According to r²SCAN+rVV10, Hf2Al in I4/mcm has a density of states within about 0.4 eV of the Fermi level of 0.968 states/eV per atom.